Crystal; Space group; Case; Functional; Remark; Result
VAlO₃; C2/m; spin-parallel state; GGA-PBEsol; -; largest local magnetic moment (spin contribution) 1.818 μB
Ag₄Pd₃Mn; Immm; -; MACE-MPA-0 (machine-learned potential); -; bulk modulus B 108 GPa
MoTaSi₃C₅; P3m1; -; WC; doubtful: the average over energy may be far from the value at the Fermi level itself, and can even change the other way; electronic DOS in a window of about ±0.2 eV centered on the Fermi energy 0.317 states/eV per atom
PdTlCsSe₂; Imm2; -; MACE-MPA-0 (machine-learned potential); -; mean atomic volume 32.4 A^3/atom
HfS2; -; sheet; MACE-MPA-0 (machine-learned potential); -; average in-plane Young's modulus of the sheet 78.81 N/m
Pb3SnS3Se; R3m; -; PET-OMAD-S (machine-learned potential); -; mean atomic volume 25.8 A^3/atom
radium oxide; P6₃/mmc; -; r²SCAN+SOC; -; average electron effective mass 0.25 m_e
Al₂In₂P₃Sb; Cm; -; GAM; doubtful; hole effective mass m_h* harmonically averaged over directions 0.225 m_e
BiGa₂Sr₂; Cmmm; +3% equibiaxial strain in (001), other strain components zero; r²SCAN; -; "mean nearest-neighbor separation 3.036 angstrom; shortest Bi nearest-neighbour distance 3.235 angstrom; maximum first-shell Bi–neighbour separation r_max 3.235 angstrom"
Na2ScMnO4; P2/m; -; r²SCAN; -; mean atomic volume 11.1 A^3/atom
HfPtS3Te; P3m1; on the lattice of TiPtS3Te; LDA; doubtful: the gap is so narrow that the bands may be crossed or inverted; theoretical minimum direct band gap 0.887 eV
PtCa₈; Fm3̄m; -; SG4; -; mean atomic volume 38.2 A^3/atom
NiFe₅Mn₂; P4mm; -; MEAM (force field); without LO-TO splitting; highest Γ-point phonon frequency 276 1/cm
InAuSb; F-43m; -; LDA; -; formation energy from the elements -0.01 eV per atom
Ti₃GeN₂; P6₃/mmc; -1.5% biaxial strain parallel to (112̄0); r²SCAN; -; "cell length a 2.979 angstrom; unit cell dimension c 17.61 angstrom; density ρ 5.918 g/cm^3; mean nearest-neighbor separation 2.176 angstrom; shortest Ge nearest-neighbour distance 2.660 angstrom; maximum first-shell Ge–neighbour separation r_max 3.037 angstrom"
Ag₆AsPO₈; R3; -; GW (G0W0@PBE); -; theoretical minimum direct band gap 1.595 eV
Pb₂IrCa; Cmcm; +1% biaxial strain parallel to (001); r²SCAN; -; "cell length a 4.427 angstrom; b 11.17 angstrom; unit cell dimension c 7.900 angstrom; density ρ 10.99 g/cm^3; mean nearest-neighbor separation 2.912 angstrom; shortest Ir nearest-neighbour distance 2.841 angstrom"
LiAuPd₆; P4/mmm; -; r²SCAN; -; "electronic DOS in a window of about ±0.2 eV centered on the Fermi energy 0.964 states/eV per atom; shear modulus (VRH average) 45.07 GPa; E_VRH 123.2 GPa; elastic stiffness constant C11 190.0 GPa; elastic stiffness constant C12 139.3 GPa; elastic stiffness constant C13 135.4 GPa"
Nb2Sn3SSe9; P3m1; -; rev-vdW-DF2; -; formation energy from the elements -0.51 eV per atom
ZnTl2CdF6; P4/mmm; at 3 GPa; GGA-PBEsol; -; theoretical minimum direct band gap 3.836 eV
MoSiO₂; P3m1; P = 2 GPa; r²SCAN; -; "electronic DOS in a window of about ±0.2 eV centered on the Fermi energy 0.294 states/eV per atom; average band velocity magnitude at E_F 5.978 10⁵ m/s"
NaCsBr₂; P4/nmm; -0.75% biaxial strain parallel to (001); GGA-PBEsol; -; "hole effective mass m_h* harmonically averaged over directions 1.204 m_e; strain energy E_s 0.478 meV/atom; average in-plane stress (tensile positive) -0.255 GPa"
half-Heusler ErNiBi; F-43m; -; N12; -; net magnetization 0.89 μB/atom
TiWNi2Si2; P21/m; at 2.5 GPa; GGA-PBEsol; -; mean atomic volume 12.5 A^3/atom